Computed values

[rev-vdW-DF2] ordered ZnGa2Se2.5S1.5 in Pm: calculated electronic band gap = 0.00 eV
[PET-OMat-S (machine-learned potential)] RbNaCuP in P21/m, neutral Cu-on-Na antisite, 32-atom cell, from the pure elements: formation energy = 0.82 eV
[LDA] Co-Cu-Al compound CoCuAl2 in Fm-3m, (110) surface plane, 6.1 Å film (remark: doubtful: it includes the strain energy of another functional's geometry): E_surf = 1.74 J/m2
[HSE] Mg5S4Se in I4/mmm, (100) surface, 5.6 Å film: average distance from each atom to its closest neighbor = 2.551 Å, separation of the film's two opposite outermost atomic planes = 3.935 Å, shortest interatomic distance = 2.488 Å
[r²SCAN+rVV10] Ni-Bi compound NiBi2 in Pa-3, (110) surface plane, 6.9 Å film: electronic density of states near the Fermi level (within about 0.4 eV) = 0.495 states/eV per atom
[r²SCAN] Ba-Sr compound Ba11Sr3 in C2/m: lattice parameter a = 22.11 Å, cell length b = 18.97 Å, lattice constant c = 4.429 Å
[r²SCAN0] HgCN2 in P21/c: calculated width of the largest electronic gap close to E_F = 4.130 eV, calculated energy gap between occupied and unoccupied states = 4.130 eV
[HSE] K4InBr5 in I4/m, Se substituting for Br (next to 2 In and 4 K), 1 in 20: calculated width of the largest electronic gap close to E_F = 2.751 eV, calculated energy gap between occupied and unoccupied states = 0.000 eV
[GGA-PBEsol] ordered Mg0.125Cd0.25Zn0.625O in Pm: enthalpy of formation = -1.50 eV per atom
[r²SCAN+rVV10] GeTe in R-3m, ultrathin sheet, 2 layers: average distance from each atom to its closest neighbor = 2.746 Å, separation of the outermost nuclei along the surface normal = 12.96 Å, mean interlayer distance = 8.170 Å
[GGA-PBEsol] HfNi2Si2 (hafnium nickel silicide) in I4/mmm: electronic density of states near the Fermi level (within about 0.4 eV) = 0.564 states/eV per atom
[HSE] PdCu4Sb in F-43m: electronic density of states near the Fermi level (within about 0.4 eV) = 0.331 states/eV per atom
[HSE] Pd-Ag-Zn compound PdAg4Zn5 in P4/mmm, (110) surface plane, 8.8 Å film (remark: doubtful: it includes the strain energy of another functional's geometry): E_surf = 0.96 J/m2
[GGA-PBEsol] Hf3Zr3CoSb2 (hafnium zirconium cobalt antimonide) in P-62m, Sc substitutional on Hf (Sc_Hf), 16.7% Sc: electronic density of states near the Fermi level (within about 0.4 eV) = 0.867 states/eV per atom
[r²SCAN] Ti-Au-Al compound TiAu2Al in Fm-3m, (110) surface plane, 11.3 Å film: E_surf = 1.37 J/m2
[LDA] NbSe2 (niobium selenide) in P63/mmc: electronic density of states near the Fermi level (within about 0.4 eV) = 0.655 states/eV per atom
[r²SCAN] SrRh2SiGe in I4mm: lattice parameter a = 4.152 Å, lattice constant c = 10.73 Å
[HSE06+D3(BJ)] CaSb2F12 in C2, ultrathin sheet, 2 layers: valence band maximum below the vacuum level = 12.45 eV
[LDA] Y3RhZn2 in P4/mmm, neutral Y vacancy (8-fold site), 24-atom cell: electronic density of states near the Fermi level (within about 0.4 eV) = 0.744 states/eV per atom
[r²SCAN] TaPt2S3Se3 in Cm: electronic density of states near the Fermi level (within about 0.2 eV) = 0.477 states/eV per atom
[HSE] CuZrP2 (copper zirconium phosphide) in P4/nmm: electronic density of states near the Fermi level (within about 0.4 eV) = 0.233 states/eV per atom
[LDA] Zr-Ti-Fe-Cu compound ZrTi2Fe2Cu in I4mm: enthalpy of formation = -0.30 eV per atom
[r²SCAN+SOC] Zr7C3N4 in C2/m, neutral interstitial N (N_i), 42-atom cell, from the pure elements: formation energy = 2.38 eV
[TASK] Nb3Te4 in P63/m, Au substituting for Nb, 16.7% Au: electronic density of states near the Fermi level (within about 0.4 eV) = 0.394 states/eV per atom